Ti3Mo2, (0001)-oriented film, about 9 Å thick ({111} on the underlying cubic axes), with V for the outermost Ti
functional: r²SCAN
remark: doubtful
density of states N(E) averaged over approximately EF ± 0.2 eV: 0.641 states/eV per atom
spin polarization ratio near the Fermi energy: 10.15 %
maximum site-projected spin moment: 2.062 μB